Calculated properties

| crystal | space group | theory | result |
|---|---|---|---|
| Sr$_{2}$Rh$_{3}$PdBi$_{4}$ | No. 115 | r2SCAN+rVV10 | ε″ (interband, 0.5 eV) 56; ε″ (interband, 0.75 eV) 46; ε″ (interband, 1 eV) 32; ε″ (interband, 1.25 eV) 22; ε″ (interband, 1.5 eV) 13; ε″ (interband, 2 eV) 9.4 |
| YPt$_{6}$Ga$_{4}$ | No. 187 | DFT-r2SCAN | ε″ (interband, 0.5 eV) 50; ε″ (interband, 0.75 eV) 30; ε″ (interband, 1 eV) 22; ε″ (interband, 1.25 eV) 29; ε″ (interband, 1.5 eV) 24; ε″ (interband, 2 eV) 21 |
| CaInAl | No. 62 | DFT-r2SCAN | ε″ (interband, 3 eV) 16; ε″ (interband, 5 eV) 4.3 |
| Zr$_{3}$IrGa$_{5}$ | No. 189 | DFT-r2SCAN | ε″ (interband, 0.5 eV) 23; ε″ (interband, 0.75 eV) 22; ε″ (interband, 1 eV) 20; ε″ (interband, 1.25 eV) 18; ε″ (interband, 1.5 eV) 21; ε″ (interband, 2 eV) 24 |
| Ni$_{6}$GaGe | No. 225 | DFT-r2SCAN | ε″ (interband, 0.5 eV) 34; ε″ (interband, 0.75 eV) 63; ε″ (interband, 1 eV) 78; ε″ (interband, 1.25 eV) 67; ε″ (interband, 1.5 eV) 49; ε″ (interband, 2 eV) 27 |
| Mg$_{7}$Zn$_{5}$ | No. 12 | DFT-r2SCAN | ε″ (interband, 0.5 eV) 129; ε″ (interband, 0.75 eV) 91; ε″ (interband, 1 eV) 53; ε″ (interband, 1.25 eV) 44; ε″ (interband, 1.5 eV) 53; ε″ (interband, 2 eV) 25 |
| Y$_{2}$MnSi | No. 38 | DFT-r2SCAN | ε″ (interband, 3 eV) 10; ε″ (interband, 5 eV) 7.1 |
| Mn$_{2}$CuAl$_{3}$ | No. 123 | DFT-r2SCAN | ε″ (interband, 0.5 eV) 61; ε″ (interband, 0.75 eV) 67; ε″ (interband, 1 eV) 39; ε″ (interband, 1.25 eV) 29; ε″ (interband, 1.5 eV) 27; ε″ (interband, 2 eV) 21 |
| Zr$_{2}$Ti$_{2}$Co | No. 12 | DFT-r2SCAN | ε″ (interband, 0.5 eV) 82; ε″ (interband, 0.75 eV) 63; ε″ (interband, 1 eV) 47; ε″ (interband, 1.25 eV) 38; ε″ (interband, 1.5 eV) 31; ε″ (interband, 2 eV) 24 |
| BaAu$_{2}$Zn$_{2}$In | No. 164 | DFT-r2SCAN | ε″ (interband, 3 eV) 8.1; ε″ (interband, 5 eV) 4.1 |
| Sr$_{2}$Pt$_{4}$Ge$_{3}$Sb | No. 115 | DFT-r2SCAN | ε″ (interband, 0.5 eV) 44; ε″ (interband, 0.75 eV) 36; ε″ (interband, 1 eV) 34; ε″ (interband, 1.25 eV) 29; ε″ (interband, 1.5 eV) 21; ε″ (interband, 2 eV) 14 |
| Na$_{4}$Ag | No. 88 | DFT-r2SCAN | ε″ (interband, 3 eV) 1.2; ε″ (interband, 5 eV) 0.69 |